- CsGeB₃O₇ [Pna2₁, orthorhombic]: r²SCAN electron effective mass 0.59 mₑ
- PtSeBr₂ [P1̄, triclinic]: r²SCAN+rVV10 electron effective mass 0.64 mₑ
- La(OH)S [P2₁/m, monoclinic]: r²SCAN electron effective mass 1.50 mₑ
- BaLaCuTiO6 [Pmma]: r²SCAN electron effective mass 1.40 mₑ
- SrCa2I6 [C2/m]: r²SCAN+rVV10 electron effective mass 0.65 mₑ
- InAlTe₃ [Cc, monoclinic]: r²SCAN+rVV10 electron effective mass 0.30 mₑ
- Li₂SeO₄ [R3̄, rhombohedral]: r²SCAN electron effective mass 0.75 mₑ
- K₄Y₃NpSe₈ [R3̄m, rhombohedral]: r²SCAN+rVV10 electron effective mass 0.60 mₑ